Compound, System, Theory, Remark, Result
gaseous IrCl(CO)3, partial pressure 10 Pa in 100 Pa of N2, unimolecular rate theory on r²SCAN-D4//PBE0-D3(BJ), the same calculation in ωB97M-V missed its lab check on main-group rates, "log10 of the upper-bound overall first-order rate of one-step unimolecular decomposition in s⁻¹ at 100 °C -3.7; log10 of the upper-bound overall first-order rate of one-step unimolecular decomposition in s⁻¹ at 200 °C 0.0; log10 of the upper-bound overall first-order rate of one-step unimolecular decomposition in s⁻¹ at 300 °C 2.2; log10 of the upper-bound overall first-order rate of one-step unimolecular decomposition in s⁻¹ at 400 °C 3.6; T at which k_uni,max = 0.01 s⁻¹ (upper bound, all one-step unimolecular decomposition channels) 140 °C"
gaseous Ni(Me-amd)2, "10 Pa in 100 Pa of N2, Me-amd: N,N'-dimethylacetamidinate", unimolecular rate theory on ωB97M(2)//PBE0-D3(BJ), "the same calculation in ωB97M-V missed its lab check on main-group rates; the fastest channel needs a change of spin, so may be far slower", "log10 of the upper-bound overall first-order rate of one-step unimolecular decomposition in s⁻¹ at 100 °C -19.3; log10 of the upper-bound overall first-order rate of one-step unimolecular decomposition in s⁻¹ at 200 °C -10.5; log10 of the upper-bound overall first-order rate of one-step unimolecular decomposition in s⁻¹ at 300 °C -4.7; log10 of the upper-bound overall first-order rate of one-step unimolecular decomposition in s⁻¹ at 400 °C -1.8; T at which k_uni,max = 0.01 s⁻¹ (upper bound, all one-step unimolecular decomposition channels) 390 °C"
gaseous SiI2(CH3)2, 10 Pa in 100 Pa of N2, unimolecular rate theory on CCSD(T)//PBE0-D3(BJ), the same calculation in ωB97M-V missed its lab check on main-group rates; faster routes may be missing, "log10 of the upper-bound overall first-order rate of one-step unimolecular decomposition in s⁻¹ at 100 °C -27.2; log10 of the upper-bound overall first-order rate of one-step unimolecular decomposition in s⁻¹ at 200 °C -17.8; log10 of the upper-bound overall first-order rate of one-step unimolecular decomposition in s⁻¹ at 300 °C -11.7; log10 of the upper-bound overall first-order rate of one-step unimolecular decomposition in s⁻¹ at 400 °C -7.4; T at which k_uni,max = 0.01 s⁻¹ (upper bound, all one-step unimolecular decomposition channels) 590 °C"
gaseous WOBr3, 10 Pa in 100 Pa of N2, unimolecular rate theory on PBE0-D3(BJ), the same calculation in ωB97M-V missed its lab check on main-group rates; a ground state's spin is unsure, "log10 of the upper-bound overall first-order rate of one-step unimolecular decomposition in s⁻¹ at 100 °C -26.2; log10 of the upper-bound overall first-order rate of one-step unimolecular decomposition in s⁻¹ at 200 °C -17.5; log10 of the upper-bound overall first-order rate of one-step unimolecular decomposition in s⁻¹ at 300 °C -12.0; log10 of the upper-bound overall first-order rate of one-step unimolecular decomposition in s⁻¹ at 400 °C -8.3; T at which k_uni,max = 0.01 s⁻¹ (upper bound, all one-step unimolecular decomposition channels) 705 °C"
gaseous ScCp2Cl, 10 Pa in 100 Pa of N2, unimolecular rate theory on CCSD(T)//PBE0-D3(BJ), the same calculation in ωB97M-V missed its lab check on main-group rates; faster routes may be missing; the program warned about an electronic state, "log10 of the upper-bound overall first-order rate of one-step unimolecular decomposition in s⁻¹ at 100 °C -47.2; log10 of the upper-bound overall first-order rate of one-step unimolecular decomposition in s⁻¹ at 200 °C -31.2; log10 of the upper-bound overall first-order rate of one-step unimolecular decomposition in s⁻¹ at 300 °C -21.1; log10 of the upper-bound overall first-order rate of one-step unimolecular decomposition in s⁻¹ at 400 °C -14.9; T at which k_uni,max = 0.01 s⁻¹ (upper bound, all one-step unimolecular decomposition channels) 790 °C"
gaseous MoO2I, partial pressure 10 Pa in 100 Pa of N2, unimolecular rate theory on ωB97M-V//PBE0-D3(BJ), this method missed its lab check on main-group rates, log10 of the upper-bound overall first-order rate of one-step unimolecular decomposition in s⁻¹ at 100 °C -27.9; log10 of the upper-bound overall first-order rate of one-step unimolecular decomposition in s⁻¹ at 200 °C -19.5; log10 of the upper-bound overall first-order rate of one-step unimolecular decomposition in s⁻¹ at 300 °C -14.1; log10 of the upper-bound overall first-order rate of one-step unimolecular decomposition in s⁻¹ at 400 °C -10.4
gaseous CH3CH(CH3)NHCCH, partial pressure 10 Pa in 100 Pa of N2, unimolecular rate theory on r²SCAN-D4//PBE0-D3(BJ), the same calculation in ωB97M-V missed its lab check on main-group rates; faster routes may be missing, "log10 of the upper-bound overall first-order rate of one-step unimolecular decomposition in s⁻¹ at 100 °C -12.8; log10 of the upper-bound overall first-order rate of one-step unimolecular decomposition in s⁻¹ at 200 °C -5.9; log10 of the upper-bound overall first-order rate of one-step unimolecular decomposition in s⁻¹ at 300 °C -1.6; log10 of the upper-bound overall first-order rate of one-step unimolecular decomposition in s⁻¹ at 400 °C 1.2; T at which k_uni,max = 0.01 s⁻¹ (upper bound, all one-step unimolecular decomposition channels) 290 °C"
gaseous Al(EtCp)I2, partial pressure 10 Pa in 100 Pa of N2, unimolecular rate theory on r²SCAN-D4//PBE0-D3(BJ), the same calculation in ωB97M-V missed its lab check on main-group rates; faster routes may be missing, "log10 of the upper-bound overall first-order rate of one-step unimolecular decomposition in s⁻¹ at 100 °C -10.2; log10 of the upper-bound overall first-order rate of one-step unimolecular decomposition in s⁻¹ at 200 °C -5.3; log10 of the upper-bound overall first-order rate of one-step unimolecular decomposition in s⁻¹ at 300 °C -2.0; log10 of the upper-bound overall first-order rate of one-step unimolecular decomposition in s⁻¹ at 400 °C 0.2; T at which k_uni,max = 0.01 s⁻¹ (upper bound, all one-step unimolecular decomposition channels) 300 °C"